compound & symmetry & case & functional & result \\
\hline
ZnSnN2 & P-4m2 & - & fully quasi-harmonic phonons in HSE06 (with r2SCAN's k-mesh correction) & average linear thermal expansion coefficient at 300 K (HSE06, full QHA) 4.5 ppm/K \\
BaC2Ni & P41 & - & HSE06 & calculated band gap 1.61 eV \\
As2Fe2Mg & P2/c & double counting: fixed, bands: r2scan, kelvin: 600 & r2SCAN+DMFT at 600 K with a fixed double counting & relative change in ρ at one-tenth of the assumed scattering rate 2 %; thermoelectric power factor S²σ of the paramagnetic phase at 600 K from DMFT 1.5 μW/(cm K²); κ_e(600 K) from paramagnetic DMFT 5.5 W/mK \\
Dy3FO4 & R-3m & temperature: 300 & Boltzmann equation in r2SCAN & avg. lattice thermal conductivity (LTC) at 300 K with the r2SCAN meta-GGA 3.6 W/mK; lattice contribution to the thermal conductivity along the least conducting axis at 300 K, calculated by solving the BTE with the r²SCAN functional 2.77 W/mK; ratio of largest to smallest principal lattice thermal conductivity at 300 K from the phonon Boltzmann equation at the r²SCAN level 1.45; mean relative phonon linewidth at 300 K (r2SCAN) 3.2 %; off-diagonal share of the lattice thermal conductivity at 300 K from r2SCAN Boltzmann transport 12.96 % \\
Cd5I4P2 & Pm & - & r2SCAN+rVV10 & volumetric mass density 5.03 g/cm³; E_hull (compound itself excluded from the hull) 40 meV atom⁻¹; atomization energy per atom 2.20 eV/atom \\
As3Ga4P & P-43m & - & Boltzmann equation in r2SCAN & off-diagonal share of the lattice thermal conductivity at 300 K from r2SCAN Boltzmann transport 0.99 %; ratio of largest to smallest principal lattice thermal conductivity at 300 K from the phonon Boltzmann equation at the r²SCAN level 1.00; lattice contribution to the thermal conductivity along the least conducting axis at 300 K, calculated by solving the BTE with the r²SCAN functional 38.24 W/mK; mean relative phonon linewidth at 300 K (BTE, r2SCAN) 0.56 %; isotropic average of the lattice thermal conductivity tensor at 300 K (Boltzmann transport, r2SCAN meta-GGA) 38.24 W/mK \\
layered perovskite Sr2MoO4 & I4/mmm & - & r2SCAN, from the optical spectrum & intraband plasma frequency 2.40 eV \\
Lu3S2Se2 & Cmmm & - & r2SCAN+rVV10, from the Fermi surface & mean intraband plasma frequency 3.99 eV \\
LaLiMg2 & P42/mmc & - & r²SCAN & net magnetization 0.00 Bohr magnetons per atom \\
Sc2Pd4SnGe & P4/mmm & spin-orbit: if heavy & Eliashberg theory (on r2SCAN's linear response, with PBEsol's spin-orbit correction) & isotropic Eliashberg T_c (r2SCAN, SOC-corrected where applicable) 4.3 K; superconducting transition temperature from anisotropic Eliashberg theory in r2SCAN, including any correction for spin-orbit coupling 4.5 K; electron-phonon mass enhancement parameter λ at the r2SCAN level, after any spin-orbit coupling correction 0.97; logarithmic average phonon frequency ω_log in r2SCAN, including any spin-orbit correction 6.7 meV; r2SCAN electronic specific heat coefficient γ, including any spin-orbit correction 15.32 mJ/(mol K²); defect-free London length λ_L calculated with r2SCAN, including the spin-orbit correction if any 66 nm \\
O3RbTa & R3m & (10-10) facet & r²SCAN & specific surface energy 0.76 J/m² \\
C2Mo2V & R-3m & - & r2SCAN, intrinsic part, bands filled at 300 K & r2SCAN spin Hall conductivity with spin polarization parallel to the spin current 59 ħ/e S/cm; σ_SH (r2SCAN) -294 ħ/e S/cm \\
O4PtTi & Cmmm & temperature: 300 & r2SCAN+U & lattice thermal conductivity along the c axis at 300 K (BTE, r2SCAN+U) 48.46 W/mK \\
Bi4In2LaY & Pm & - & r2SCAN+rVV10 & compression modulus 54 GPa \\
AlGaGeHgP4 & P21 & - & HSE06 & volume 21.3 A^3/atom \\
MoZr4 & P-1 & - & r²SCAN & compression modulus 106 GPa \\